Computed values

indium bismuthide (space group P4/nmm), (100) surface plane, 12.2 Å thick layer
functional: PET-OMAD-S (machine-learned potential)
surface energy σ: 0.4 J/m^2

TiSiGe (space group P2/c), (001) surface plane, 9.0 Å thick layer
functional: SevenNet-0 (machine-learned potential)
surface energy σ: 0.9 J/m^2

silica (space group I-4), (110) surface plane, 12.5 Å thick layer
functional: optB88-vdW
remark: doubtful: it includes the strain energy of another functional's geometry
surface energy σ: 1.7 J/m^2
lab value: SiO2 (amorphous): mean surface energy = 0.26 J/m² (296 K, total surface energy (enthalpy), heat of solution)

Pt2Mo-type Ni2V, (010) surface plane, 8.8 Å thick layer
functional: PW91
remark: doubtful: it includes the strain energy of another functional's geometry
surface energy σ: 3.1 J/m^2

SnTiS4 (space group Imma), (110) surface plane, 12.5 Å thick layer
functional: PET-OMAD-S (machine-learned potential)
surface energy σ: 0.4 J/m^2

B3NP2 (space group Imm2), (100) surface plane, 9.0 Å thick layer
functional: SCAN
remark: doubtful: it includes the strain energy of another functional's geometry
surface energy σ: 1.2 J/m^2

rutile tin dioxide (space group P42/mnm), (110) surface plane, 6.8 Å thick layer
functional: r²SCAN
surface energy σ: 1.2 J/m^2

rock-salt titanium nitride (space group Fm-3m), (001) surface plane, 12.6 Å thick layer
functional: GGA-PBEsol
surface energy σ: 1.5 J/m^2